DFT results

1. SrCuSF (P4/nmm), Cu vacancy, in the growth that favours it most: r²SCAN with HSE06 band edges defect formation energy with EF halfway between the VBM and CBM -0.66 eV